First-principles data

| compound | space group | system | method | remark | result |
|---|---|---|---|---|---|
| bare Pt(111) surface | - | reaction SiH2Cl* → SiH2* + Cl* (further dissociation; following SiH2Cl2 → SiH2Cl* + Cl*; the grafted Si is bonded to one Pt of the surface), 1.07 nm² surface cell | r2SCAN+rVV10 | its electronic state is in doubt | R(Si-Cl) in the transition-state geometry, bond broken 2.74 Å; minimum possible magnitude of the imaginary frequency at the saddle point 99 1/cm |
| MoBr₄ on Mo(110) with 10.7 preadsorbed Si atoms per nm² | - | surface cell area 1.12 nm² | rev-vdW-DF2 | - | net Bader charge of the adsorbate -0.86 e; adsorption-induced work function change 0.30 eV; upper end of the adsorbate's harmonic vibrational spectrum 244 1/cm |
| monoclinic ZrO₂ | - | Si-N pair (Si(Zr)–N(O)), charge 0, spin 1/2, on the O site with 4 Zr at a mean 2.21 Å, about C1 symmetry, nucleus: N with 1 Si at 1.77 Å and 3 Zr at 2.42 to 2.86 Å, part of the defect and with the most spin | DD-PBE0 on HSE06 geometries | this charge is never the stable one | a_iso(¹⁴N) 23.9 MHz; ¹⁴N dipolar HFCC A_dip (A∥ = A_iso + 2A_dip) 35.6 MHz; CQ(¹⁴N) 4.83 MHz; local spin population from Voronoi analysis 0.778 electrons |
| cleavage of Si₃H₈* into SiH₃SiHSiH₃* and H* on the (100) face of Co/Si-terminated CoSi predosed with 2.6 acac per square nanometre | - | 1.56 nm² cell, acac: acetylacetonate | r2SCAN+rVV10//rev-vdW-DF2 | the same calculation in rev-vdW-DF2 missed its lab check on clean surfaces' barriers; the slab's lower magnetic state isn't used; the clean surface's cell may differ in width; the clean surface's value is doubtful | transition-state energy relative to that on the clean surface, both referenced to the gas phase 2.02 eV |
| a-In–Ga–Zn–O with cation ratio In:Ga:Zn = 1:3:2 | - | O atom (bonded to 2 In and 1 Ga at 1.87 to 2.23 Å), pristine structure from quench run 8 | DFT (r2SCAN) | such values missed their lab check; a learned potential made the glass | ¹⁷O C_Q 5.73 MHz; asymmetry parameter of the nuclear quadrupole interaction 0.15 |
| Fe | #229 | (100) cleavage through a layer of substitutional Sn on Fe sites, Sn areal density 3.22 nm⁻², i.e. 1 per 4 in-plane primitive cells, uncharged cell, interlayer spacing 1.39 Å at the cut | RPBE on rescaled PBEsol geometries | not checked against measurements | rigid ΔW_sep per Sn atom (doped minus pure crystal) -1.66 eV; peak tensile stress in unrelaxed cleavage, approximated by the stress at PBEsol's peak-stress opening 24.3 GPa; peak traction change Δσ_max/σ_max,0 relative to the pure crystal (estimated at the PBEsol peak opening) -19.5 % |
| Si-I | - | H-Zn pair (Hᵢ–Zn(Si)), most favourable atomic arrangement for each defect charge | hybrid DFT (HSE06) | - | (0/-1) charge transition level above the VBM at -1.5% hydrostatic volume change 0.272 eV; (0/-1) charge transition level above the VBM at +1.5% hydrostatic volume change 0.286 eV; CTL (0/-1) from the valence band edge at -1% strain, [110] uniaxial loading, most favourable orientation 0.234 eV; CTL (0/-1) from the valence band edge at +1% strain, [110] uniaxial loading, most favourable orientation 0.263 eV |
| V2N | P-31m | Be migration by the vacancy mechanism, on V's site, paired with a vacancy of V | optB86b-vdW on r2SCAN geometries | not checked against measurements; a structure wasn't relaxed in its final electronic state | impurity–vacancy binding energy (positive if attractive) 0.39 eV |
| InAl₃As₄ | #215 | Au on the Al site, alloy with ordered site occupancies | DD-RSH-CAM | a lower state may be missing | highest stable charge q 1 e |
| an O vacancy with added N near the interface of amorphous HfO2 on amorphous Al2O3 | - | 0.1 Å into the amorphous Al2O3 from interface 1 | hybrid DFT (HSE06) | one site in one model | net spin polarization N↑ − N↓ in charge state +2 1 μ_B; closest-neighbor bond length of the N atom, to O, charge state +2 1.338 Å; intrinsic atomic orbital (IAO) partial charge of N in charge state +2 -0.32 e; maximum on-site spin moment from Hirshfeld partitioning, on N, charge state +2 0.56 μ_B |
| gas-phase dissociative electron attachment e⁻ + SbCl2(OtBu) → SbCl(OtBu)⁻ + Cl | - | - | B2GP-PLYP-D3(BJ)//ωB97X-D3(BJ) | not checked against measurements | 0 K thermochemical limit for the reaction 2.00 eV |
| non-crystalline SnO₂ | - | reaction Sn-O + H2O → Sn-OH + H-O of one molecule with one Sn-O bond, at a typical 2.05 Å bond making Sn–O–Sn angles of 102° and 130°, target Sn bonded to 6 O, leaving O to 3 Sn | PBE0-D3(BJ) on r2SCAN+rVV10 geometries | barely checked against measurements; a learned potential made the glass; other bonds change too; probably about 0.2 eV too low, to judge by coupled cluster on molecules; the search is unsure in glasses with a metal; includes the molecule's move from another atom, where it may react more easily; the attacked bond doesn't fully break | energy barrier relative to the most stable pre-reaction complex at the bond 0.06 eV |
| α-cristobalite SiO₂(101) with 4.9 single silanols per nm², after adding 2.5 HCl per nm² | - | one impact of a neutral 25 eV Ar atom, incident along the normal, on a line that passes 1.64 Å from O 0.3 Å below the top and 1.97 Å from H at the top, slab at 0 K | r2SCAN molecular dynamics | the total energy wasn't well conserved; one trajectory, not a mean | energy of the most energetic Si recoil in the target 1.56 eV; energy of the most energetic O recoil in the target 4.80 eV; energy of the most energetic Cl recoil in the target 1.02 eV; energy of the most energetic H recoil in the target 0.35 eV |
| the reaction CH2C(O)O* → CHC(O)O* + H* on Ir(100) | - | - | r2SCAN+rVV10//rev-vdW-DF2 | not checked against measurements | surface reaction energy ΔE, each adsorbate in its own cell -0.23 eV |
| Ti₂AlN | #194 | Na diffusion via vacancies, replacing aluminum, with an aluminum-site vacancy as its partner | optB86b-vdW on r2SCAN geometries | the same calculation in r2SCAN missed its lab check | diffusion activation energy at constant vacancy concentration 0.75 eV |
| aqueous acid attack by H₃O⁺ on cluster-modeled low-k organosilicate (Si(CH₃)₃-OH) with hydrolytic Si-O bond rupture | - | microsolvated by 3 additional H2O, c(etchant) = 1 mol/L, direct path without an adduct | ωB97M-V/SMD//B3LYP-D4 | this method missed its lab check; a structure keeps a stray imaginary mode; probably too high, as the hydronium must stay beside the bond | ΔG(separated reactants → product complex) at 25 °C 27.3 kJ/mol |
| amorphous In-Ga-Zn oxide (In:Ga:Zn = 2:1:2) | - | O atom (bonded to 2 In and 2 Zn; 3.09 Å from the defect) at interstitial H (charge -1; as H on metal; nearest metals In at 1.8 Å, In at 2.2 Å, Ga at 2.7 Å, Zn at 2.8 Å and Ga at 2.9 Å) | HSE06 on r2SCAN geometries | such values missed their lab check; a learned potential made the glass; usually not the lowest form at this charge | ¹⁷O C_Q -1.90 MHz |
| the reaction RuCl2(CO)3* → RuCl2(CO)2* + CO* on Ru/Si-terminated CsCl-type RuSi(110) precovered with 6.2 CH3 per nm² | - | 0.97 nm² cell | harmonic transition-state theory on RPBE//rev-vdW-DF2 | the surface itself rearranges; the layer rearranges into a higher form than its reference, and a lower one may exist; an adsorbed state may be short-lived; may be too fast, as any rise to the separated fragments isn't counted; the reactant is unbound in this method, so this means little | log10 kf(200 °C) in s⁻¹ 6.4; log10 kf(300 °C) in s⁻¹ 7.6; log10 kf(400 °C) in s⁻¹ 8.4 |
| the reaction MoF5(g) + 5/3 NH3(g) → MoN(s) + 1/3 N2(g) + 5 HF(g) | - | - | optB88-vdW//rev-vdW-DF2 | this method missed its lab check, putting depositions too far uphill | reaction energy (electronic) 1.17 eV; reaction Gibbs energy at 200 °C with all gaseous species at partial pressures of 1 bar -0.45 eV; reaction Gibbs energy at 300 °C with all gaseous species at partial pressures of 1 bar -0.75 eV; reaction Gibbs energy at 400 °C with all gaseous species at partial pressures of 1 bar -1.05 eV |
| corundum (Al₂O₃) | - | Pt on the Al site, most favourable atomic arrangement for each defect charge | hybrid DFT (HSE06) | the supercell may bias an open shell's anisotropy; not checked against measurements | strain derivative of the defect formation energy, dE_f/dε, for biaxial tension in the (001) plane, q = -1, EF at the VBM -412 meV/%; ∂E_form/∂ε for [100] uniaxial loading with free lateral relaxation, tensile strain positive, charge -1, Fermi energy at the VBM -144 meV/% |
| Cl-terminated Si₀.₅Ge₀.₅(100)-(2×1) surface with one Cl per dimer atom | - | etch step (*Si)GeCl3 + Cl(g) → *Si• + GeCl4(g) (Cl• breaking the last Ge-Si back bond, from the Ge side; once the site has reacted with 2 Cl2), four-coordinate germanium site, initial bond distances 2.17, 2.18 and 2.19 Å to chlorine and 2.53 Å to silicon, 1.22 nm² cell | RPBE//r2SCAN+rVV10 | r2SCAN+rVV10 missed its lab check on barriers; a lower path may exist; includes the strain of a crowded layer; one random arrangement of the alloy; semilocal DFT tends to lower or remove radicals' barriers; without the halogen atom's spin-orbit coupling | ETS relative to the separated reactants 0.33 eV |
| HfO₂ | #29 | Sc-C pair (Sc(Hf)–C(O)), charge 0, spin 1/2, on the O site with 3 Hf at a mean 2.10 Å, about C1 symmetry, nucleus: Hf with 6 O at 2.08 to 2.31 Å and 1 C at 2.35 Å, 2.35 Å from the atom with the most spin | hybrid DFT (HSE06) | this charge is never the stable one; the electron may be partly the host's own | local spin population from Voronoi analysis 0.059 electrons; local s-channel spin population (PAW-sphere projection) 0.003 electrons; p-orbital spin population in the atom's PAW sphere 0.004 electrons; integrated d spin density inside the atomic PAW sphere 0.044 electrons |
| a-In–Ga–Zn–O with cation ratio In:Ga:Zn = 2:3:1 | - | Ga atom (bonded to 4 O; 2.57 Å from the defect) at an O vacancy (charge +2; the missing O was bonded to 3 In and 1 Ga; nearest metals In at 2.4 Å, In at 2.4 Å, In at 2.5 Å, Ga at 2.6 Å and Ga at 2.6 Å) | DFT (r2SCAN) | such values missed their lab check; a learned potential made the glass; includes a lasting rearrangement of the glass | nuclear quadrupole coupling constant C_Q of ⁷¹Ga -18.1 MHz; asymmetry parameter of the nuclear quadrupole interaction 0.19 |
| Cl on O's site in amorphous In-Ga oxide (In:Ga = 1:5) | - | mean over sites | DD-PBE0 | a learned potential made the glass; not checked against measurements; a lower hop is often missed; one hop doesn't show how mobile it is; the sites that gave a value needn't be typical | lowest barrier to a single site-to-site hop of Cl, q = +1 2.11 eV |
| zinc-blende InP | #216 | H-H pair (Hᵢ–Hᵢ), charge 0, D2d symmetry, local vibrational mode: the highest of 3, mainly a stretch of H-H | DFT (r2SCAN) | - | mode kinetic energy fraction on one of the two defect H atoms 0.50; modal KE fraction on the other defect H 0.50; tilt of the oscillation direction away from ⟨100⟩ for the other H atom of the defect complex 3 ° |
| Al2O3 on Al0.25Ga0.75N(0001) | - | N atom (bonded to 2 Ga at 1.87 to 1.98 Å and 2 Al at 1.92 to 1.94 Å; 3.3 Å from the defect's centre; 4.1 Å into the Al0.25Ga0.75N from the interface at the Ga face (0001) of Al0.25Ga0.75N) at an N vacancy (charge +3; 4.0 Å into the Al0.25Ga0.75N from the interface at the Ga face (0001) of Al0.25Ga0.75N) in a stack | hybrid DFT (HSE06) | one small model of the interface; the glass has partly ordered | ground-state intrinsic atomic orbital (IAO) charge on the nitrogen atom -0.94 e |
| cyclo-CH(SiI)CHCHCHCH/Ti₅Si₃(0001) (Si/Ti termination) | - | - | rev-vdW-DF2 | this method missed its lab check; the program warned about an electronic state; some starts fell apart, so it may be short-lived | E_form using HI, SiH₄, CH₄ and H₂ gases as references 2.60 eV |
| non-passivated (112̄0) surface of 4H-SiC | - | Zn atom (in C2H5Zn; bonded to C, and to 2 C and 2 Si of the surface) of reacted ZnEt2 (split into C2H5Zn (on C and Si) and C2H5 (on Si)), adsorbed at an areal density of 0.93/nm² | PBEsol ΔSCF on r2SCAN+rVV10 geometries | its lab check passed, but had no case like this; its calibration, in a metal, may not carry over; other products may be lower | Zn 2p3/2 core ionization energy (relative to the vacuum level of the surface with no adsorbate, calibrated using one experimental peak) 1027.58 eV |
| reaction Rh(cyclo[CCH2CH2CHCHCH2CH2CH])(acac)* → Rh(acac)* + cyclo[CCH2CH2CHCHCH2CH2CH]* on Rh(100) | - | acac: acetylacetonate | rev-vdW-DF2 | this method missed its lab check; a much lower path may exist; DFT didn't follow the whole path | barrier height from the adsorbed reactant to the transition state 1.46 eV |
| monoclinic Ga₂O₃ | - | K on the Ga site, charge +1, spin 3/2, on the Ga site with 4 O at a mean 1.84 Å, about C1 symmetry, nucleus: Ga with 6 O at 1.88 to 2.11 Å, 5.07 Å from the atom with the most spin | hybrid DFT (HSE06) | a lower, rearranged state exists | nuclear quadrupole coupling constant (NQCC) of gallium-69 -23.4 MHz; nuclear quadrupole coupling asymmetry η 0.82; local spin population from Voronoi analysis -0.010 electrons; local s-channel spin population (PAW-sphere projection) -0.006 electrons; p-orbital spin population in the atom's PAW sphere -0.010 electrons |
| antipolar orthorhombic (Pbca) ZrO₂ doped with 6.25 cat.% Nd, charge-compensated by oxygen vacancies on 1.56% of the O sites | - | Zr₃₀Nd₂O₆₃ SQS supercell, one configuration, matched to the polar phase's (111) plane at 0% biaxial strain, own lowest-energy orientation | HSE06 on r2SCAN+rVV10 geometries | not checked against measurements; 4f levels left out | calculated energy band gap (counting any defect levels) 5.0 eV |
| Al₄Sb₃As | #215 | Cl on the As site, alloy with ordered site occupancies | hybrid DFT (HSE06) | - | highest stable charge q 2 e; lowest stable charge state 0.00 e |